tetragonal Al2CuS4 in I-42m / DFT (r2SCAN) / unscreened plasma energy of the conduction electrons 1.71 eV / minimum unscreened plasma energy over polarizations 1.04 eV / energy of the lowest plasmon mode 1.05 eV / photon-energy span of the clear window above the plasmon 0.00 eV / fraction of incident sunlight absorbed by an opaque specimen 81 % / luminous transmittance T_lum for a 10 nm thin film 91 %
tetragonal AlZn2Pd5 in I4/mmm / DFT (r2SCAN) / unscreened plasma energy of the conduction electrons 5.19 eV / minimum unscreened plasma energy over polarizations 4.86 eV / −Re(ε)/Im(ε) at a wavelength of 633 nm 0.39 / fraction of incident sunlight absorbed by an opaque specimen 36 % / luminous transmittance T_lum for a 10 nm thin film 24 % / hyperbolic bandwidth 0.00 eV
TaRu3 in I4/mmm / DFT (r2SCAN) / unscreened plasma energy of the conduction electrons 6.06 eV / minimum unscreened plasma energy over polarizations 5.29 eV / energy of the lowest plasmon mode 10.63 eV / −Re(ε)/Im(ε) at a wavelength of 633 nm 0.13 / fraction of incident sunlight absorbed by an opaque specimen 30 % / luminous transmittance T_lum for a 10 nm thin film 12 %
rhombohedral Ni3Se4 in R-3m / r2SCAN+rVV10 / unscreened plasma energy of the conduction electrons 4.16 eV / minimum unscreened plasma energy over polarizations 2.86 eV / energy of the lowest plasmon mode 20.43 eV / −Re(ε)/Im(ε) at a wavelength of 633 nm 0.80 / fraction of incident sunlight absorbed by an opaque specimen 34 % / luminous transmittance T_lum for a 10 nm thin film 30 %